low-density a-InGaZnO4 (ρ = 5.53 g/cm³), O atom (neighbours Ga at 1.80 Å (which has 4 O), Zn at 1.91 Å (4 O), Zn at 2.01 Å (4 O), Zn at 2.33 Å (4 O); 2.69 Å from the defect) at interstitial H (charge -1; as H on metal; nearest metals Zn at 1.7 Å, Zn at 1.9 Å, Zn at 2.1 Å, Ga at 2.7 Å and Zn at 2.7 Å) by HSE06 ΔSCF on r2SCAN geometries (remark: not checked against measurements; a learned potential made the glass; usually not the lowest form at this charge; without the cell's charged background, about 0.2 eV higher per unit of positive charge) → core-electron binding energy shift ΔCEBE of O 1s from the O mean in the defect-free film -0.45 eV
α-cristobalite SiO2(101) with 4.9 Q³ silanols/nm², C atom (in C10H24MoN3; bonded to 3 H and C; one of 6 alike) of the adsorbed product of the step O-H* + Mo(NtBu)2(NMe2)2 → O-Mo(NtBu)2(NMe2)* + HNMe2, coverage = 0.61/nm2 by PBEsol ΔSCF on r2SCAN+rVV10 geometries (remark: not checked against measurements; the product may have lower forms) → core-level C 1s binding-energy shift (relative to C bonded to 3 H and C in gaseous Mo(NtBu)2(NMe2)2) 0.03 eV